compound; symmetry; system; method; result; observed
15R-SiC; -; -; BLYP+D3(BJ); hole mass (harmonic mean over directions) 0.641 m_e; SiC (4H, P63mc): hole mass = 1 m_e (density-of-states)
ZnSiPAs; R3m, no. 160; (0001) biaxial strain, ε = -1%; PBE; "density of states at the Fermi level 0.288 states/eV per atom; mean Fermi velocity 4.391 10⁵ m/s; energy relative to the unstrained cell 1.995 meV/atom; mean in-plane stress, positive in tension -1.437 GPa"; -
Rb6Fe2O5; Cm; -; PBE+U; formation energy -1.4 eV/atom; -
Mg2Zn3Te5; Imm2; -; mBJ; calculated smallest direct gap 2.751 eV; -
Sc₂PBr₃; P4/mmm, no. 123; -; MACE-MPA-0 (machine-learned potential); "elastic constant C44 19.49 GPa; Poisson's ratio (Hill average) 0.247; longitudinal speed of sound in a polycrystal 4.925 km/s; transverse speed of sound in a polycrystal 2.856 km/s; elastic Debye temperature 320.2 K"; -
Zn2SSe; P3m1; -; r2SCAN; calculated smallest direct gap 2.006 eV; -
LaSc₂RuO₆; R3, no. 146; -; PBEsol; "lattice constant a 5.444 Å; lattice constant c 14.44 Å; density 5.722 g/cm³; mean distance to the nearest neighbour 2.061 Å; shortest distance from Ru to its first shell of neighbours 2.028 Å; longest distance from Ru to its first shell of neighbours 2.148 Å"; -
CsCl-type MnPt; -; -; PW91; magnetic moment 0.0 μB/atom; -